interstitial N2 in amorphous In-Zn-O (In:Zn = 1:1) (mean over positions adjacent to cavities, electron chemical potential at the CBM, measured from N2 gas) was studied in DFT-r2SCAN (remark: a learned potential made the glass; not checked against measurements; without dispersion), where its defect formation energy, q = 0 equals 1.33 eV.

Within HISS, oxygen interstitial defect in amorphous In-Ga-Zn oxide of metal composition In:Ga:Zn = 10:1:1 (site with a peroxide configuration at q = 0, O–Zn = 2.00 Å and O–In = 2.14 Å on one O, O–In = 2.17 and 2.41 Å on the other, E_F at the CBM, referenced to ½O2) (remark: a learned potential made the glass; not checked against measurements, and a related check on crystals missed; a single hole may be bound too weakly; one site in one model; a lower form of another sort isn't counted) is found to have a defect formation energy, q = -1 of -0.12 eV.

the SiC/Rh(211) adsorption system was studied in r2SCAN+rVV10//rev-vdW-DF2 (remark: the same calculation in rev-vdW-DF2 missed its lab check; the slab's lower magnetic state isn't used), where its formation energy taking CH4(g), SiH4(g) and H2(g) as reference states equals -0.59 eV.

adsorbed SiH3 on Mo(110) with preadsorbed O at 8.0 atoms/nm² (in-plane cell area 1.12 nm²) was studied in rev-vdW-DF2 (remark: this method missed its lab check on clean surfaces; the layer rearranges into a higher form than its reference, and a lower one may exist; an adsorbed state may be short-lived), where its ΔE_f [SiH4(g)/H2(g) reference] equals -1.30 eV and its E_ads − E_ads(clean surface), positive if weaker equals 0.81 eV.

Within optB88-vdW//rev-vdW-DF2, Ru(tmm)(CO) adsorbed on Ru(0001) (tmm: trimethylenemethane) (remark: the same calculation in rev-vdW-DF2 missed its lab check) is found to have a formation energy relative to Ru(s), CH4(g), H2O(g) and H2(g) of 4.29 eV.

Within HISS, H_i near the a-HfO2/a-Al2O3 interface (distance to interface 2 = 0.3 Å, in a-Al2O3, CN(O) = 1 at q = +1, CN(Hf) = 2 at q = -1, E_F - E_VBM(a-HfO2) = 0, μ referenced to H2 molecules) (remark: one site in one model; its depth differs with its charge; not checked against measurements) is found to have a formation energy (q = +1) of -3.34 eV.

Within DFT-r2SCAN, substitutional F at the O site in a-InGaZnO with In:Ga:Zn = 1:4:1 (at an O site with original bond lengths of 1.81 and 1.87 Å (Ga–O) and 1.94 Å (Zn–O), E_F at the CBM, relative to ½F2 and ½O2) (remark: a learned potential made the glass; not checked against measurements; one site in one model) is found to have a defect formation energy, q = +1 of -0.39 eV and a defect formation energy, q = -1 of 1.14 eV.

acac adsorbed on Ru/Si-terminated CsCl-type RuSi(110) (acac: acetylacetonate) was studied in RPBE//rev-vdW-DF2 (remark: the same calculation in rev-vdW-DF2 missed its lab check), where its formation energy taking CH4(g), H2O(g) and H2(g) as reference states equals 6.76 eV.

Within DD-PBE0, fluorine interstitial defect in amorphous In-Ga-Zn oxide of metal composition In:Ga:Zn = 1:1:2 (fluoride when the charge is -1, F bridging Zn, Zn and In at 1.98, 2.04 and 2.46 Å respectively, Fermi level at the CB minimum, μ_F taken from ½F2) (remark: a learned potential made the glass; not checked against measurements; one site in one model) is found to have a defect formation energy, q = -1 of -3.98 eV.

an O vacancy near the interface of HfO2 on SiO2 on Si(001) (0.9 Å into the amorphous SiO2 from interface 4, the lower (001) face of Si against SiO2, at a site bonded to 2 Si, Fermi level at the VBM of Si, against O2 molecules) was studied in HISS (remark: one site in one model; not converged with the cell's size; not checked against measurements), where its formation energy (q = +2) equals 5.91 eV.

Within HISS, H_i near the a-Al2O3/a-InGa3Zn2O8 interface (z = 3.0 Å into a-InGa3Zn2O8 (z = 0 at interface 2), nearest bonded atoms 1 O at q = +1, 1 Ga and 1 In at q = -1, ε_F = ε_VBM of a-InGa3Zn2O8, μ set by molecular H2) (remark: one site in one model; not checked against measurements) is found to have a formation energy (q = 0) of 4.03 eV.

Within DFT-HSE06, the F-for-O substitution in amorphous Ga-Zn oxide with 5 Ga to every 1 Zn (at an O site with original Ga–O bond lengths of 1.82, 1.84 and 1.95 Å, E_F at the CBM, referenced to ½F2 and ½O2) (remark: a learned potential made the glass; not checked against measurements; one site in one model; may include the glass's own relaxation) is found to have a defect formation energy, q = +1 of 0.56 eV.

adsorbed SiBr3 on Si-terminated C54-TiSi2(111) was studied in optB88-vdW//rev-vdW-DF2 (remark: the same calculation in rev-vdW-DF2 missed its lab check), where its formation energy taking HBr(g), SiH4(g) and H2(g) as reference states equals -3.46 eV.

Within rev-vdW-DF2, adsorbed SiClN(CH3)2 on Si-terminated NbSi2(10-12) (remark: this method missed its lab check) is found to have a formation energy relative to CH4(g), NH3(g), SiH4(g), HCl(g) and H2(g) of -0.78 eV.

Within HISS, the self-trapped-hole peroxide state (q = +2) in a-In-Ga-Zn-O with In:Ga:Zn = 1:3:2 (on atoms within a few Å of an O site at the VBM, initially bonded to Zn (1.90 Å), Zn (1.91 Å) and In (2.06 Å), E_F at the CBM, relative to the defect-free film) (remark: a learned potential made the glass; not checked against measurements, and a related check on crystals missed; one site in one model) is found to have a defect formation energy, q = +2 of 5.48 eV.

cyclo[CH2CHCHCHCHCH] adsorbed on Mo/Si-terminated tetragonal MoSi2(110) was studied in r2SCAN+rVV10//rev-vdW-DF2 (remark: the same calculation in rev-vdW-DF2 missed its lab check), where its ΔE_f [CH4(g)/H2(g) reference] equals 6.00 eV.

Within RPBE//rev-vdW-DF2, the CH3CH2C(O)CCHCHCH/Co(0001) adsorption system (remark: the same calculation in rev-vdW-DF2 missed its lab check) is found to have a formation energy taking CH4(g), H2O(g) and H2(g) as reference states of 9.39 eV.

Within HSE06 (relaxed in HSE06), hydrogen interstitial defect in amorphous In-Ga-Zn oxide of metal composition In:Ga:Zn = 2:2:1 (site-averaged, Fermi level at the conduction band minimum (n-type limit), ½H2 reference) (remark: a learned potential made the glass; not checked against measurements) is found to have a defect formation energy, q = +1 of -0.67 eV and a ΔE_f for q = -1, considering only hydridic H for q = -1 of 1.14 eV.

Within DFT-HSE06, H interstitial in amorphous InGaZnO4 (mean across 4 OH sites, each with 2 In and 1 Zn next to its O, Fermi level at the bottom of the conduction band, with respect to ½H2) (remark: a learned potential made the glass; not checked against measurements) is found to have a defect formation energy, q = +1 of -0.61 eV.

Within DFT-HSE06, a-In-Zn-O (In:Zn = 2:1) containing an Cl_i defect (at a site hosting a chloride anion at q = -1, Cl coordinated to Zn (2.21 Å) and In (2.80 Å), E_F = E_C, ½Cl2 reference) (remark: a learned potential made the glass; not checked against measurements; one site in one model; includes a lasting rearrangement of the glass) is found to have a defect formation energy, q = -1 of -0.34 eV.

O interstitial in amorphous Ga2O3 (Fermi level at the CBM, chemical potential set by ½O2, site forming a peroxide-type O–O dimer in the 0 charge state, with Ga neighbors at 1.97 and 2.01 Å from one atom and 1.88 and 2.12 Å from the other) was studied in HISS (remark: a learned potential made the glass; not checked against measurements, and a related check on crystals missed; a single hole may be bound too weakly; one site in one model), where its defect formation energy, q = -1 equals -0.75 eV.

interstitial O near the interface of amorphous SiO2 on amorphous InGaZnO4 (6.2 Å into the amorphous InGaZnO4 from interface 2, bonded to 1 In + 1 O + 1 Zn at charge +2, bonded to 2 Ga + 1 In + 1 Zn at charge -2, Fermi level at the VBM of amorphous InGaZnO4, against O2 molecules) was studied in DFT-r2SCAN (remark: one site in one model; the defect moves or rebonds away from this site; not checked against measurements), where its formation energy (q = 0) equals 1.12 eV.

the self-trapped-hole peroxide state (q = +2) in a-In-Ga-Zn-O with In:Ga:Zn = 2:3:1 (in a few-Å radius around a VBM O site, initial first shell: 3 Ga at 1.80, 1.90, 2.01 Å, ε_F at the CBM, w.r.t. the pristine host film) was studied in HISS (remark: a learned potential made the glass; not checked against measurements, and a related check on crystals missed; one site in one model), where its defect formation energy, q = +2 equals 4.93 eV.

the NCCN/Ir(111) adsorption system was studied in r2SCAN+rVV10//rev-vdW-DF2 (remark: the same calculation in rev-vdW-DF2 missed its lab check), where its formation energy taking NH3(g), CH4(g) and H2(g) as reference states equals 5.77 eV.

interstitial O near the interface of amorphous Al2O3 on amorphous InGaZn4O7 (0.6 Å into the amorphous InGaZn4O7 from interface 2, bonded to 1 In + 1 O + 1 Zn at charge 0, bonded to 1 Al + 2 In + 1 Zn at charge -2, Fermi level at the VBM of amorphous InGaZn4O7, against O2 molecules) was studied in DFT-HSE06 (remark: one site in one model; not checked against measurements), where its formation energy (q = 0) equals 0.67 eV.

Within rev-vdW-DF2, Si-terminated HfSi(210) (lattice constants b < c < a) with adsorbed CH3CHC (remark: this method missed its lab check) is found to have a ΔE_f [CH4(g)/H2(g) reference] of 2.51 eV.

the ZnCl/W(110) adsorption system was studied in r2SCAN+rVV10//rev-vdW-DF2 (remark: the same calculation in rev-vdW-DF2 missed its lab check), where its E_f [reference phases: Zn(s), HCl(g), H2(g)] equals -1.90 eV.

Within DFT-HSE06, the Cl-for-O substitution in amorphous Ga-Zn oxide with 2 Ga to every 1 Zn (at an O site with original Ga–O bond lengths of 1.84, 1.86 and 1.87 Å, E_F at the CBM, referenced to ½Cl2 and ½O2) (remark: a learned potential made the glass; not checked against measurements; one site in one model) is found to have a defect formation energy, q = +1 of 3.71 eV.

Within DFT-HSE06, a-In-Zn-O (In:Zn = 5:1) containing an F_i defect (site where it relaxes to a fluoride ion in the -1 charge state, d(F–In) = 2.12, 2.19, 2.35 Å, E_F = E_C, μ_F = ½E(F2)) (remark: a learned potential made the glass; not checked against measurements; one site in one model) is found to have a defect formation energy, q = -1 of -3.13 eV.

an interstitial N2 molecule in amorphous In-Ga-Zn oxide (In:Ga:Zn = 2:1:2) (mean over sites beside voids, Fermi level at the conduction band minimum, against N2 gas) was studied in HISS (remark: a learned potential made the glass; not checked against measurements; without dispersion), where its defect formation energy, q = 0 equals 1.12 eV.

Within RPBE//rev-vdW-DF2, SiF2CH3 on Ni-terminated δ-Ni2Si(100), indexed with b < a < c (remark: the same calculation in rev-vdW-DF2 missed its lab check) is found to have a formation energy relative to CH4(g), SiH4(g), HF(g) and H2(g) of -2.34 eV.

adsorbed CH3C(C)CH2 on Si-terminated TaSi2(10-12) was studied in RPBE//rev-vdW-DF2 (remark: the same calculation in rev-vdW-DF2 missed its lab check; the surface itself rearranges), where its ΔE_f [CH4(g)/H2(g) reference] equals 4.49 eV.